Calculated properties

At the GW (G0W0 from PBE) level, Al1 N3 Sc2 [No. 164] (+0.8% uniaxial strain along [0001]) shows a theoretical band gap Eg of 1.37 eV.
As measured, CuCl (F-43m) has a band gap of 3.31 eV. At the GW (G0W0 from PBE) level, zinc blende cuprous chloride [No. 216] shows a theoretical band gap Eg of 1.60 eV.
According to DFT-r2SCAN, a sheet of InS (+1% biaxial strain in its plane) has a theoretical band gap Eg of 2.34 eV.
In experiments on Ta2O5 (phase not stated), the band gap is 4.0 eV (approximate). At the DFT-PBE level, Ta2O5 [Cmmm] shows a theoretical band gap Eg of 2.24 eV.
According to r2SCAN+rVV10, an isolated sheet of Ge1 S4 Sb2 (+1.2% uniaxial strain in its plane, at right angles to a shortest lattice vector) has a theoretical band gap Eg of 0.22 eV.
At the HSE06@PBE level, ordered Ge1.5Si1.5N4 [No. 146] shows a theoretical band gap Eg of 4.61 eV.
At the rev-vdW-DF2 level, Al1 Br2 Pb2 Pd3 [No. 44] (at 3 GPa) shows a theoretical band gap Eg of 0.00 eV.
At the DFT-HSE06 level, ordered MoS0.5SeTe0.5 [No. 156] (+6.75% shear strain between [11-20] and [0001]) shows a theoretical band gap Eg of 0.78 eV.